Simulation summary

| compound | space group | functional | result |
|---|---|---|---|
| LaAu4Ge2 | P42/mnm | r²SCAN | average volume of lanthanum atoms by Bader partitioning 21.9 Å3; average volume of gold atoms by Bader partitioning 21.1 Å3; average volume of germanium atoms by Bader partitioning 16.8 Å3 |
| BaScB12 | Fm-3m | r²SCAN | average volume of barium atoms by Bader partitioning 20.8 Å3; average volume of scandium atoms by Bader partitioning 13.1 Å3; average volume of boron atoms by Bader partitioning 9.2 Å3 |
| InNbO4 | Pnc2 | r²SCAN | average volume of indium atoms by Bader partitioning 11.6 Å3; average volume of niobium atoms by Bader partitioning 9.3 Å3; average volume of oxygen atoms by Bader partitioning 13.0 Å3 |
| La3P2Se | P-3m1 | r2SCAN+rVV10 | average volume of lanthanum atoms by Bader partitioning 22.7 Å3; average volume of phosphorus atoms by Bader partitioning 32.4 Å3; average volume of selenium atoms by Bader partitioning 34.1 Å3 |
| RaNpO3 | Imma | r2SCAN+U | average volume of radium atoms by Bader partitioning 27.3 Å3; average volume of neptunium atoms by Bader partitioning 16.2 Å3; average volume of oxygen atoms by Bader partitioning 15.0 Å3 |
| Sr3Ni4Sn4 | I-43m | r²SCAN | average volume of strontium atoms by Bader partitioning 19.7 Å3; average volume of nickel atoms by Bader partitioning 16.2 Å3; average volume of tin atoms by Bader partitioning 30.6 Å3 |
| Ca5PbTe6 | C2/m | r2SCAN+rVV10 | average volume of calcium atoms by Bader partitioning 14.9 Å3; average volume of lead atoms by Bader partitioning 26.5 Å3; average volume of tellurium atoms by Bader partitioning 48.1 Å3 |
| SrMgNi4 | F-43m | r²SCAN | average volume of strontium atoms by Bader partitioning 15.8 Å3; average volume of magnesium atoms by Bader partitioning 6.5 Å3; average volume of nickel atoms by Bader partitioning 16.7 Å3 |
| Sr4AgIn | P21/m | r²SCAN | average volume of strontium atoms by Bader partitioning 26.8 Å3; average volume of silver atoms by Bader partitioning 54.4 Å3; average volume of indium atoms by Bader partitioning 70.2 Å3 |
| TlRaIO6 | P312 | r²SCAN | average volume of thallium atoms by Bader partitioning 16.6 Å3; average volume of radium atoms by Bader partitioning 30.8 Å3; average volume of iodine atoms by Bader partitioning 8.6 Å3; average volume of oxygen atoms by Bader partitioning 16.5 Å3 |
| C11H15N5O2 | P-1 | r2SCAN+rVV10 | average volume of carbon atoms by Bader partitioning 7.4 Å3; average volume of hydrogen atoms by Bader partitioning 5.5 Å3; average volume of oxygen atoms by Bader partitioning 17.7 Å3; average volume of nitrogen atoms by Bader partitioning 14.8 Å3 |
| HfPt5P | P4/mmm | r²SCAN | average volume of hafnium atoms by Bader partitioning 11.3 Å3; average volume of platinum atoms by Bader partitioning 17.6 Å3; average volume of phosphorus atoms by Bader partitioning 11.3 Å3 |
| NbNi9Sn2 | P4/mmm | r²SCAN | average volume of niobium atoms by Bader partitioning 12.1 Å3; average volume of nickel atoms by Bader partitioning 11.8 Å3; average volume of tin atoms by Bader partitioning 14.9 Å3 |
| InVO4 | C2/m | r²SCAN | average volume of indium atoms by Bader partitioning 12.4 Å3; average volume of vanadium atoms by Bader partitioning 6.7 Å3; average volume of oxygen atoms by Bader partitioning 14.5 Å3 |
| KSr2USe5 | Immm | r2SCAN+rVV10 | average volume of potassium atoms by Bader partitioning 25.9 Å3; average volume of strontium atoms by Bader partitioning 21.0 Å3; average volume of uranium atoms by Bader partitioning 18.8 Å3; average volume of selenium atoms by Bader partitioning 41.6 Å3 |
| C6H7BrN2O2 | Fdd2 | r2SCAN+rVV10 | average volume of carbon atoms by Bader partitioning 10.6 Å3; average volume of hydrogen atoms by Bader partitioning 4.4 Å3; average volume of oxygen atoms by Bader partitioning 15.7 Å3; average volume of nitrogen atoms by Bader partitioning 9.8 Å3; average volume of bromine atoms by Bader partitioning 40.6 Å3 |
| AgCuSe | C2/m | r²SCAN | average volume of silver atoms by Bader partitioning 19.6 Å3; average volume of copper atoms by Bader partitioning 14.2 Å3; average volume of selenium atoms by Bader partitioning 26.2 Å3 |
| C12H16N6NiO2S2 | P-1 | r2SCAN+rVV10 | average volume of nickel atoms by Bader partitioning 8.7 Å3; average volume of carbon atoms by Bader partitioning 9.6 Å3; average volume of oxygen atoms by Bader partitioning 16.8 Å3; average volume of nitrogen atoms by Bader partitioning 15.2 Å3; average volume of hydrogen atoms by Bader partitioning 5.2 Å3; average volume of sulfur atoms by Bader partitioning 30.5 Å3 |
| Ti5FeIr4 | P4/mmm | r²SCAN | average volume of titanium atoms by Bader partitioning 9.1 Å3; average volume of iron atoms by Bader partitioning 15.9 Å3; average volume of iridium atoms by Bader partitioning 21.0 Å3 |
| Rb4CuSi2O7 | P-1 | r2SCAN+U | average volume of rubidium atoms by Bader partitioning 26.3 Å3; average volume of copper atoms by Bader partitioning 14.7 Å3; average volume of silicon atoms by Bader partitioning 2.9 Å3; average volume of oxygen atoms by Bader partitioning 17.9 Å3 |
| Y4CoGe8 | Pmm2 | r²SCAN | average volume of yttrium atoms by Bader partitioning 15.6 Å3; average volume of cobalt atoms by Bader partitioning 14.0 Å3; average volume of germanium atoms by Bader partitioning 23.4 Å3 |
| TlBr | Cmcm | r2SCAN+rVV10 | average volume of thallium atoms by Bader partitioning 29.6 Å3; average volume of bromine atoms by Bader partitioning 35.8 Å3 |
| LaPdZn | P-62m | r²SCAN | average volume of lanthanum atoms by Bader partitioning 22.3 Å3; average volume of palladium atoms by Bader partitioning 24.4 Å3; average volume of zinc atoms by Bader partitioning 18.8 Å3 |
| Mg6IrIn2 | P-62m | r²SCAN | average volume of magnesium atoms by Bader partitioning 7.6 Å3; average volume of iridium atoms by Bader partitioning 48.8 Å3; average volume of indium atoms by Bader partitioning 45.7 Å3 |
| PrBiCu2O2Se2 | P4mm | r²SCAN | average volume of praseodymium atoms by Bader partitioning 17.8 Å3; average volume of bismuth atoms by Bader partitioning 19.3 Å3; average volume of copper atoms by Bader partitioning 13.4 Å3; average volume of oxygen atoms by Bader partitioning 12.8 Å3; average volume of selenium atoms by Bader partitioning 25.6 Å3 |
| PtCu2Zn | I-4m2 | r²SCAN | average volume of platinum atoms by Bader partitioning 18.6 Å3; average volume of copper atoms by Bader partitioning 11.2 Å3; average volume of zinc atoms by Bader partitioning 10.8 Å3 |
| FrVS3 | P-1 | r2SCAN+rVV10 | average volume of francium atoms by Bader partitioning 41.3 Å3; average volume of vanadium atoms by Bader partitioning 9.6 Å3; average volume of sulfur atoms by Bader partitioning 29.4 Å3 |
| Hf3V3N | Fd-3m | r²SCAN | average volume of hafnium atoms by Bader partitioning 16.0 Å3; average volume of vanadium atoms by Bader partitioning 16.5 Å3; average volume of nitrogen atoms by Bader partitioning 11.8 Å3 |
| PrTa3O9 | P21/m | r²SCAN | average volume of praseodymium atoms by Bader partitioning 16.8 Å3; average volume of tantalum atoms by Bader partitioning 9.1 Å3; average volume of oxygen atoms by Bader partitioning 13.9 Å3 |
| CsPuSiS4 | P-1 | r2SCAN+rVV10 | average volume of cesium atoms by Bader partitioning 37.8 Å3; average volume of plutonium atoms by Bader partitioning 20.4 Å3; average volume of silicon atoms by Bader partitioning 5.4 Å3; average volume of sulfur atoms by Bader partitioning 31.3 Å3 |
| Ag3Zn4Al2 | C2/m | r²SCAN | average volume of silver atoms by Bader partitioning 19.5 Å3; average volume of zinc atoms by Bader partitioning 14.4 Å3; average volume of aluminum atoms by Bader partitioning 11.9 Å3 |
| Ca2MnCrN4 | Pmmn | r²SCAN | average volume of calcium atoms by Bader partitioning 12.5 Å3; average volume of manganese atoms by Bader partitioning 12.3 Å3; average volume of chromium atoms by Bader partitioning 8.0 Å3; average volume of nitrogen atoms by Bader partitioning 15.2 Å3 |